DFT results

amorphous ZrSi (a-ZrSi), melt-quenched
functional: GGA-PBEsol
remark: a learned potential made the glass
mass per unit volume: 5.51 g/cm^3
volume change from the Cmcm crystal with as many atoms (uncertain by 0.5 points or more): 4.1 %